Computed values

Compound, Symmetry, System, Theory, Remark, log₁₀(N_vac/N_host) for a trapped P fraction of 0.5 at T = 100 °C, log₁₀(N_vac/N_host) for a trapped P fraction of 0.5 at T = 400 °C, log₁₀(N_vac/N_host) for a trapped P fraction of 0.5 at T = 800 °C
Ti2AlC, P63/mmc, P trapped at a vacancy of Al, RPBE on rescaled r2SCAN geometries, not checked against measurements, -43.8, -24.8, -15.9